rev-vdW-DF2 run on V_S–N_S vacancy–substitution complex, coplanar, in isolated monolayer 2H-WS2 finished: stable charge state at midgap Fermi level = -1 e
dielectric-dependent range-separated hybrid r2SCAN run on N on S's site beside N on S's site across the layer in free-standing monolayer 2H-MoS2 finished: stable charge state at midgap Fermi level = 0.00 e, maximum stable defect charge q_max = 0.00 e, lowest thermodynamically stable charge state = -2 e
rev-vdW-DF2 run on Se on W's site in free-standing monolayer WSe2 (2H) under 2% biaxial compression finished: stable charge state at midgap Fermi level = 0.00 e